1. InZn2Ba4 [R-3m], (10-11) facet, 9.8 Å thin film: r²SCAN+SOC electronic DOS in a window of about ±0.2 eV centered on the Fermi energy 0.804 states/eV per atom
2. NbSe2 [P63/mmc], S substituting for Se (site 2 of 2), 1 in 32: GFN1-xTB (tight binding) (remark: doubtful: it relaxed to a cell whose proportions differ from the given one's by over 8%) electronic DOS in a window of about ±0.4 eV centered on the Fermi energy 0.983 states/eV per atom
3. LaPtAu3 [Imm2]: PBEsol atomic volume 20.4 Å^3/atom
4. MoWNb [C2/m], (001) facet, 9.0 Å thin film: r2SCAN specific surface energy 3.21 J m⁻²
5. BiSnAu [F-43m], (110) facet, 12.1 Å thin film: HSE06 theoretical band-gap energy 0.00 eV
6. CuNiIrBa [R3m]: MACE-MPA-0 (machine-learned potential) (remark: without LO-TO splitting) highest optical phonon frequency at Γ 227 cm-1
7. Cd2Mg2Se3Te [Cm], neutral vacant Se site (Va_Se) (next to 1 Cd and 3 Mg), 32-site supercell, all Δμ = 0 relative to the elemental phases: r2SCAN E_form 3.98 eV
8. Rh2Y5O12 [C2/m]: r2SCAN atomic volume 13.1 Å^3/atom
9. BiSc3Te2 [Immm]: vdW-DF3-opt2 atomic volume 25.5 Å^3/atom
10. SnPd5 [C2/m]: PBEsol theoretical band-gap energy 0.00 eV
11. NaPb2O6I [P21/c], N substituting for O (site 3 of 3), 1 in 24: HSE06 length of lattice vector a 6.088 Å, b 5.719 Å, c-axis lattice parameter 10.20 Å, average distance from the dopant atom to the nearest neighboring atom 1.971 Å, per-atom volume change ΔV/V0 0.840 %
12. SnGe3Te4 [Pm]: r²SCAN+SOC theoretical widest gap in the density of states around EF 0.354 eV, theoretical HOMO-LUMO gap 0.354 eV
13. Ni3RhSe8 [P-3m1], neutral Ni self-interstitial (Ni_i), 36-site supercell, all Δμ = 0 relative to the elemental phases: SevenNet-l3i5 (machine-learned potential) (remark: doubtful: it includes the strain energy of another functional's geometry) E_form -0.29 eV
14. Hf2WTiO8 [Pm]: HSE06 electronic DOS in a window of about ±0.4 eV centered on the Fermi energy 0.080 states/eV per atom, spin polarisation of the electronic states near the Fermi level 99.97 %, maximum atom-resolved spin moment 0.721 Bohr magnetons
15. HNiOCl [P63mc], (11-20) facet, 8.3 Å thin film: HSE06 magnetic moment 0.50 μB per atom
16. L10 IrNb, Hf-for-Nb substitution (Hf_Nb), sublattice concentration 1/16: r2SCAN electronic DOS in a window of about ±0.4 eV centered on the Fermi energy 0.783 states/eV per atom
17. delafossite copper aluminum oxide [R-3m], (11-20) facet, 8.5 Å thin film: PBEsol CBM depth below vacuum 3.08 eV
18. Al2GaIn3As6 [Cm], neutral vacant As site (Va_As) (next to 2 Ga and 2 In), 36-site supercell, all Δμ = 0 relative to the elemental phases: r2SCAN E_form 3.13 eV
19. Hf3GeO8 [I-42m], Lu-for-Hf substitution (Lu_Hf) (8-fold site), sublattice concentration 1/12: r2SCAN length of lattice vector a 4.997 Å, c-axis lattice parameter 10.50 Å, average nearest-neighbor distance at the 8-coordinate dopant site 2.282 Å, per-atom volume change ΔV/V0 1.089 %
20. AlWBa2O6 [Fm-3m], Zn-for-Al substitution (Zn_Al), sublattice concentration 1/4: r²SCAN+SOC electronic DOS in a window of about ±0.4 eV centered on the Fermi energy 0.343 states/eV per atom
21. GaNiFe2 [P4/mmm], neutral vacant Ga site (Va_Ga), 32-site supercell, all Δμ = 0 relative to the elemental phases: PBEsol E_form 3.11 eV
22. In5SnSb3Te [P1], neutral In vacancy (site 3 of 5), 30-atom cell, from the pure elements: rev-vdW-DF2 (remark: doubtful: it includes the strain energy of another functional's geometry) E_form 1.01 eV
23. CrRb3H6 [Fm-3m], Cs-for-Rb substitution (Cs_Rb) (12-fold site), sublattice concentration 1/12: HSE06 theoretical widest gap in the density of states around EF 4.483 eV, theoretical HOMO-LUMO gap 4.483 eV, net spin magnetization integrated over the cell 12 Bohr magnetons, maximum atom-resolved spin moment 2.416 Bohr magnetons
24. BaPtGa2 [R-3m], (11-20) surface, 4.3 Å film: HISS+SOC electronic DOS in a window of about ±0.2 eV centered on the Fermi energy 0.463 states/eV per atom